Task: estimate the DFT-HSE06 result for C on O's site in hexagonal La2O3 [P-3m1] (net spin 1 μB at charge +3 and 2 μB at charge +2, in a metastable form at charge +2) (remark: one charge is never the lowest (negative U); a lower electronic state was found; the host also self-traps holes; such values missed their lab check).
Answer: luminescence band width at 0 K for capture of a hole by the defect with charge +2 0.43 eV

Task: estimate the PBE0-D3(BJ)//ωB97X-D3(BJ) result for the gas-phase oxygen transfer Ir(Me-amd)(CO)2 + N2O → IrO(Me-amd)(CO)2 + N2 (Me-amd: N,N'-dimethylacetamidinate) (remark: the same calculation in ωB97M-V missed its lab check on activation energies; spin-contaminated; a far lower saddle may exist).
Answer: enthalpy of the singlet transition state relative to the separated reactants at 298 K 167.9 kJ mol⁻¹

Task: estimate the collision-limit rate theory on ωB97M-V//ωB97X-D3(BJ) result for the vapor-phase ligand metathesis of TaH(CH3)3Cl with BH3 giving TaH2(CH3)3 and BH2Cl (remark: not checked against measurements; no saddle was found, and the real rate may be far lower; the pair may be trapped as a complex).
Answer: log10 of an upper limit on the reaction probability per collision at 100 °C in the high-pressure limit -9.6, log10 of an upper limit on the reaction probability per collision at 200 °C in the high-pressure limit -7.3, log10 of an upper limit on the reaction probability per collision at 300 °C in the high-pressure limit -5.8 and log10 of an upper limit on the reaction probability per collision at 400 °C in the high-pressure limit -4.8

Q: What does DFT-r2SCAN give for an O atom (bonded to 4 Zn; 3.96 Å from the defect) at interstitial H (charge -1; as a hydroxyl; nearest metals Zn at 2.5 Å, In at 2.5 Å, Zn at 2.6 Å, In at 2.7 Å and Zn at 2.7 Å) in amorphous In-Zn mixed oxide with a molar In-to-Zn ratio of 1:3 (remark: not checked against measurements; a learned potential made the glass; it may ionize in a larger cell; metals trap two of the electrons, and in HSE06 such forms are almost never as stable as charge +1; without the cell's charged background, about 0.2 eV higher per unit of positive charge; with the core hole its sign may differ)?
A: The ΔEB(O 1s, initial state) with respect to the pristine-film O average is 0.09 eV and the O 1s binding energy shift in the initial-state approximation, relative to the same atom without the defect is -0.03 eV.